At the r²SCAN on r²SCAN+rVV10 geometries level, a surface Ru atom (bonded to 3 H and 9 Ru, and to N of the adsorbate; 0.1 Å above the adsorbate-free surface's top heavy atom) beside intact adsorbed N2H4 on Ru(0001), with a full layer of H in fcc hollows (coverage 0.99 per nm²) shows a Bader charge of Ru (ground state) of 0.29 e and a Bader charge of Ru (with the core hole, counting its charge) of -0.02 e.